Calculated properties

Within detailed balance with unit sticking on RPBE//rev-vdW-DF2, the BH3/Co(0001) adsorption system (remark: the same calculation in rev-vdW-DF2 missed its lab check on binding energies) is found to have a base-10 logarithm of the desorption rate constant in s⁻¹ at 200 °C of -0.7, a base-10 logarithm of the desorption rate constant in s⁻¹ at 300 °C of 2.3 and a base-10 logarithm of the desorption rate constant in s⁻¹ at 400 °C of 4.4. adsorbed cyclic C(CHCH3)CHCHCHCH on the CoAl(110) surface exposing both Al and Co was studied in detailed balance with unit sticking on r2SCAN+rVV10//rev-vdW-DF2 (remark: the same calculation in rev-vdW-DF2 missed its lab check on binding energies; the slab's lower magnetic state isn't used), where its base-10 logarithm of the desorption rate constant in s⁻¹ at 200 °C equals -11.0, its base-10 logarithm of the desorption rate constant in s⁻¹ at 300 °C equals -5.8 and its base-10 logarithm of the desorption rate constant in s⁻¹ at 400 °C equals -2.3.